α-cristobalite SiO₂(101) at a single-silanol coverage of 4.9 groups/nm², etch step (*NH)(*O)2SiF + HF(g) + H2O(g) → (*NH)(*O)SiF2 + *OH + H2O(g) (HF breaking the Si-O back bond, with H2O as the proton's relay; NH in place of one of the site's O neighbours), A_cell = 1.63 nm² / HSE06-D3(BJ)//r²SCAN+rVV10 (remark: not checked against measurements) / co-adsorption energy of both molecules before reaction (negative if bound): -1.18 eV / reaction energy (from the separated reactants to the separated products): 0.26 eV / reaction energy (from the separated reactants to the separated products, at the best site found): -0.28 eV / reaction energy (from the separated reactants to the adsorbed products, before desorption): -0.43 eV